Calculated properties

With DFT (PBEsol), we obtain for AuBa2P (Fm-3m) (remark: doubtful) a static k value of 37.7.
Calculations on La2SrS2H4 (I4/mmm) with r2SCAN+D3(BJ)-ATM yield a theoretical band-gap energy of 1.51 eV.
With DFT-LDA, we obtain for YInSc2Al2N6 (Cm) (+4.5% shear strain between [001] and [010]) a theoretical band-gap energy of 0.87 eV.
With DFT (PBEsol), we obtain for NbCr (Pm-3m) a C44 of 42.58 GPa, a Poisson's ratio (Hill) of 0.365, a longitudinal wave velocity of the polycrystalline aggregate of 6.078 km/s, a transverse acoustic velocity vT in polycrystalline form of 2.805 km/s and a Debye temperature from elastic wave velocities of 387.2 K.
Calculations on CsSiH2 (C2) with DFT (PBEsol) yield a formation enthalpy of -0.16 eV/atom.
With DFT (r2SCAN), we obtain for ZnCoSi (P21/m) an electronic density of states near the Fermi level (within about 0.2 eV) of 0.415 states/eV per atom, an intraband plasma frequency ωp (isotropic average) of 3.796 eV and an orientationally averaged ρλ figure of merit of 15.13 10⁻¹⁶ Ω m².
With DFT-LDA, we obtain for CdZn2Se2S (Cc) a theoretical band-gap energy of 0.91 eV.
Calculations on TiHf2N2 (R-3m) with DFT (PBEsol) yield a lowest Γ-point phonon frequency excluding acoustic modes (imaginary reported as negative) of 82.88 cm-1, an ab-plane electron-phonon resistivity at 300 K of 88.05 μΩ-cm, an e-ph resistivity at 300 K (I ∥ c) of 54.09 μΩ-cm, a λep of 0.351 and an electronic mean free path at T = 300 K of 3.810 nm.
With PET-OMat-S (machine-learned potential), we obtain for NiIrMo2 (P4/mmm) (remark: without LO-TO splitting) a maximum zone-center phonon frequency (no LO-TO splitting) of 209 cm-1.
With HSE12s, we obtain for W7Cr2V3 (Immm) (+2.4% biaxial strain in the (100) plane) a theoretical band-gap energy of 0.00 eV.
With DFT (PBEsol), we obtain for Cu4MnMgSi2S8 (Pm) a formation enthalpy of -0.64 eV/atom.
Calculations on Pd2LaCaSb2 (P-3m1) with DFT (r2SCAN) yield a mean atomic volume of 25.1 Å^3/atom.